DFT results

[rev-vdW-DF2] hydroxylated α-cristobalite SiO2(101) (single silanols, 4.9 OH/nm²), band of the bend of OH bonded to Si (mixed with the Si-O stretch of O bonded to Mg and Si; one mode per cell) at the reacting site after the step O-SiMe3* + MgCp2 → O-Mg(C5H5)* + Si(C5H5)Me3 (earlier: SiMe3(NMe2) binds at O-H and loses NMe2 as HNMe2), 1.6 nm² per periodic cell (remark: not checked against measurements; the product may have lower forms): integrated IR absorption intensity per cell, polarised along the surface normal = 61 km/mol
[GGA-PBEsol] otherwise H-passivated Si(001)-(2×1) surface, band of the umbrella of SiH3 bonded to Ge (one mode per cell) at the reacting site after the step SiH3CH3(g) → SiH3* + CH3* (at the two atoms of one dimer (bare Si and bare Ge)), 2.4 nm² per periodic cell (remark: not checked against measurements; the product may have lower forms; rough, from few k-points): IR intensity per cell summed over both in-plane directions = 130 km/mol